Formula	Symmetry	Method	Remark	Result
Ta3Nb3Cd3Ag	Amm2	LDA	doubtful: it includes the strain energy of another functional's geometry	formation energy referenced to the Amm2 phases of Ta6Cd3Ag and Nb6Cd3Ag -4.714 meV atom⁻¹
InAlTeS2	Cm	r2SCAN+D3(BJ)	-	volume per atom 26.3 A^3/atom